Simulation summary

a free-standing β-Ga2O3 (100) slab (C2/m phase) with 6 cation layers (p(2×1), bare surfaces, 1 Sc_Ga per 35 Å² cell in the top cation layer, hkl on a = 12.2, b = 3.0, c = 5.8 Å) was studied in LDA on r2SCAN+rVV10 geometries (remark: the same calculation in r2SCAN+rVV10 missed its lab check), where its scandium segregation energy relative to the mid-slab position, negative values favorable equals -0.207 eV per Sc.